Simulation summary

ordered Nb3Se1.5S0.5 (Amm2) | MACE-MPA-0 (machine-learned potential) (remark: doubtful: it includes the strain energy of another functional's geometry) | enthalpy of mixing ΔH_mix from the I4/mmm end members Nb3Se2 and Nb3S2: -7.619 meV per atom